[DFT-LDA] Mg2CdZn3O6 (10-10) surface in #157, t_film = 14.9 Å (remark: doubtful: it includes the strain energy of another functional's geometry): specific surface energy = 1.49 J/m2
[GGA-PBEsol] LiBi2 in Cmcm, (010) surface, 7.6 Å film: specific surface energy = 0.48 J/m2
[PET-MAD-S 1.6 (machine-learned potential)] ordered Cd0.5Zn0.5Te (11-20) surface in #160, t_film = 6.8 Å: specific surface energy = 0.32 J/m2
[GGA-PBE] RuNi3N in C2/m, (010) surface, 8.9 Å film: specific surface energy = 2.24 J/m2
[GGA-PBE] ordered SnS0.5Se0.5 (100) surface in #31, t_film = 8.2 Å: specific surface energy = 0.30 J/m2
[r2SCAN meta-GGA] Al2O3 in Pbcn, (100) surface, 14.2 Å film (remark: doubtful: it includes the strain energy of another functional's geometry): specific surface energy = 1.53 J/m2; vs lab value: Al2O3 (phase not stated): mean surface energy = 0.905 J/m² (face)
[PET-MAD-S 1.6 (machine-learned potential)] AgGaSSe (010) surface in #9, t_film = 12.3 Å: specific surface energy = 0.39 J/m2
[r2SCAN meta-GGA] FeCo3 in Pm-3m, (111) surface, 4.0 Å film: specific surface energy = 2.40 J/m2
[GGA-PBEsol] ordered PbS0.8Se0.2 (010) surface in #71, t_film = 5.9 Å: specific surface energy = 0.18 J/m2
[MACE-MPA-0 (machine-learned potential)] β-TaNO in P21/c, (001) surface, 7.6 Å film: specific surface energy = 1.35 J/m2
[PET-MAD-S 1.6 (machine-learned potential)] B20 cobalt monosilicide (001) surface, t_film = 4.4 Å: specific surface energy = 2.15 J/m2
[GGA-PBE] IrAuIn4 (11-20) surface in #166, t_film = 6.9 Å: specific surface energy = 0.73 J/m2
[r2SCAN meta-GGA] WMo2Si6 in C222, (001) surface, 19.7 Å film: specific surface energy = 2.04 J/m2
[r2SCAN meta-GGA] V2HfTa2C5 (010) surface in #71, t_film = 4.4 Å (remark: doubtful: it includes the strain energy of another functional's geometry): specific surface energy = 1.61 J/m2
[GGA-PBEsol] ordered In0.6Ga0.4P0.8As0.2 (010) surface in #44, t_film = 8.1 Å: specific surface energy = 0.70 J/m2
[GGA-PBEsol] Nb2W (001) surface in #69, t_film = 20.6 Å: specific surface energy = 2.37 J/m2